DFT results

F diffusion along the Σ9 (221)[1-10] STGB in bcc W
functional: GGA-PBEsol
remark: the same calculation in r2SCAN missed its lab check; may depend on the cell's width
segregation energy from its most stable site in bulk W (negative if bound): -3.48 eV